Calculated properties

Q: What does rVV10 give for LaHBr2 (space group R3m)?
A: The atomic volume is 25.7 Å3/atom.

Q: What does CAM-B3LYP give for CsLiPbF₆ (space group No. 149)?
A: The calculated energy band gap is 8.74 eV.

Q: What does GGA-PBEsol give for half-Heusler LiAlSn (space group No. 216)?
A: The compression modulus is 48 GPa.

Q: What does r²SCAN give for rhombohedral LaGaO3 (space group R-3c)?
A: The orientationally averaged electronic relative permittivity εr,∞ is 4.647, the isotropically averaged refractive index n(λ → ∞) is 2.156 and the extraordinary minus ordinary refractive index is -0.052.

Q: What does HSE give for Nb₄Mn (space group No. 87) (+2% (001) biaxial strain)?
A: The N(E) within ~0.2 eV of EF is 0.705 states/eV per atom, the ΔE vs. the undeformed cell is 10.74 meV atom⁻¹ and the mean in-plane normal stress in the tension-positive convention is 5.340 GPa.

Task: estimate the HSE result for Mn₂AlGe (space group No. 107) (using the Mn₂GaGe cell parameters) (remark: doubtful: it relaxed to a cell whose proportions differ from the given one's by over 8%).
Answer: calculated energy band gap 0.00 eV

Q: What does GGA-PBEsol give for CsLi₂SbBr₆ (space group No. 148)?
A: The ΘD (elastic) is 135.5 K.

Task: estimate the GGA-PBEsol result for Mo3N (space group P-6m2).
Answer: atomic volume 12.8 Å3/atom

Task: estimate the HSE06+D3(BJ) result for V₂S (space group No. 129).
Answer: N(E) within ~0.2 eV of EF 0.398 states/eV per atom

Q: What does PET-OMat-S (machine-learned potential) give for VPd (space group No. 129)?
A: The highest Γ-point phonon frequency of the simulation cell is 257.7 1/cm.

Task: estimate the HSE12 result for Pb₂CuS₃ (space group No. 71).
Answer: N(E) within ~0.2 eV of EF 0.095 states/eV per atom, modulus of rigidity (Hill average) 25.32 GPa, Young's modulus (Voigt–Reuss–Hill average) 66.42 GPa, polycrystalline Poisson's ratio ν (Hill average) 0.312, aggregate compressional wave velocity VP 3.660 km s⁻¹ and S-wave velocity of the polycrystalline material 1.914 km s⁻¹

Q: What does r²SCAN give for ZnGa₂SiAs₄ (space group No. 121) (+2% (100) biaxial strain, out-of-plane dimension fixed)?
A: The lowest optical-branch frequency at the BZ center (negative for an imaginary mode) is 84.02 1/cm.

Task: estimate the r²SCAN result for NaLi2YP2 (space group P-3m1).
Answer: harmonic mean of the directional hole effective masses 0.332 m₀

Q: What does LDA+U give for Mg4ZnS3Se2 (space group R3m) (+0.5% biaxial strain in the (0001) plane)?
A: The ΔE vs. the undeformed cell is 0.359 meV atom⁻¹ and the mean in-plane normal stress in the tension-positive convention is 0.541 GPa.

Task: estimate the GGA-PBEsol result for magnesium niobate (MgNb₂O₆) (space group No. 38).
Answer: modulus of rigidity (Hill average) 17.05 GPa, Young's modulus (Voigt–Reuss–Hill average) 46.57 GPa, polycrystalline Poisson's ratio ν (Hill average) 0.366, aggregate compressional wave velocity VP 4.933 km s⁻¹ and S-wave velocity of the polycrystalline material 2.268 km s⁻¹

Task: estimate the r²SCAN result for Mg2Cd3SeS4 (space group Cm).
Answer: lowest optical-branch frequency at the BZ center (negative for an imaginary mode) 48.64 1/cm, orientationally averaged electronic relative permittivity εr,∞ 4.813 and isotropically averaged refractive index n(λ → ∞) 2.194

Q: What does SevenNet-l3i5+D3(BJ) (machine-learned potential) give for chalcopyrite magnesium silicon arsenide (space group No. 122) (+3% (001) biaxial strain)?
A: The atomic volume is 23.2 Å3/atom.

Task: estimate the HSE result for InZnRhO₄ (space group No. 74).
Answer: atomic volume 11.8 Å3/atom

Task: estimate the optB86b-vdW result for AgAl5 (space group C2/m).
Answer: N(E) within ~0.2 eV of EF 0.385 states/eV per atom

Q: What does HSE give for SrAlGaGe2 (space group I-4m2) (remark: without LO-TO splitting)?
A: The highest optical phonon frequency at Γ is 284 1/cm.

Q: What does r²SCAN give for MgTiAuCu (space group No. 216) (using the MgTiAuAg cell parameters)?
A: The calculated energy band gap is 0.00 eV.

Q: What does DSH give for MgCd2Te3 (space group Cmc21) (-0.75% uniaxial strain along [001])?
A: The calculated energy band gap is 2.62 eV.

Q: What does PET-OMAD-S (machine-learned potential) give for AgCuAl2S4 (space group I-42m)?
A: The atomic volume is 19.3 Å3/atom.

Q: What does GGA-PBEsol give for TiNb₂Mo (space group No. 216)?
A: The atomic volume is 16.4 Å3/atom.

Q: What does HSE06+BSE give for AlB3N4 (space group P-43m) (-3% uniaxial strain along [111])?
A: The BSE refractive index at 589 nm is 2.142.

Task: estimate the MACE-MPA-0 (machine-learned potential) result for Hf₂Ti₃Ir (space group No. 166).
Answer: atomic volume 18.1 Å3/atom

Task: estimate the HISS+SOC result for Y₃AsTe₂ (space group No. 164).
Answer: calculated energy band gap 0.00 eV

Task: estimate the RPA@r2SCAN result for NbWSi₂C₄ (space group No. 156).
Answer: formation energy 0.13 eV/atom

Q: What does r²SCAN give for CaMgLi (space group No. 107)?
A: The formation energy is -0.04 eV/atom.

Task: estimate the r²SCAN result for LiFeCl₄ (space group No. 65) (remark: doubtful: it relaxed to a cell whose proportions differ from the given one's by over 8%).
Answer: magnetization M 0.00 μ_B/atom

Task: estimate the GGA-PBEsol result for Pb₂ZrNbO₆ (space group No. 160).
Answer: atomic volume 13.8 Å3/atom

Task: estimate the LDA result for CaBeSe₂ (space group No. 122).
Answer: electron effective mass 1.02 m₀